HISS gives an O vacancy in the near-interface region of amorphous Al2O3 on (001)-oriented bixbyite In2O3 (site in the amorphous Al2O3 film, 5.2 Å off interface 1, CN = 3 (Al)) (remark: one site in one model; shallow levels aren't counted; the defect moves or rebonds away from this site; a nearby site is lower; a lower state of another sort isn't counted; a lower structure may be missing) a stable defect charge at E_F = 0, with E_F measured from the VBM of bixbyite In2O3 of 2 e and a thermodynamically stable charge state q at E_F = E_c of bixbyite In2O3 of 1 e.